First-principles data

| Formula | Space group | Functional | Remark | Potential of zero charge in RPBE [V] | Double layer's capacitance in RPBE [μF/cm²] |
|---|---|---|---|---|---|
| rhombohedral Cu₂HfTe₄ | R3̄m | RPBE | on (0001) | -0.63 | 12.8 |
| trigonal In₃Se₄S | P3m1 | RPBE | on (0001) | 1.44 | 13.4 |
| tetragonal Au₄AlS₄ | I4̄2m | RPBE | on (001) | 0.59 | 12.1 |
| Cu4SeS3 | P4mm | RPBE | on (101) | 0.49 | 13.8 |